First-principles data

We ran HSE06 on SnGe3S2Se2 (R3m, rhombohedral) (-0.5% isotropic strain within the (0001) plane) (remark: doubtful: it relaxed to a cell whose proportions differ from the given one's by over 8%) and found that its average volume per atom is 23.4 Å³ per atom. When CrB-type YGe (Cmcm) is calculated with PBEsol, the average volume per atom is 22.0 Å³ per atom.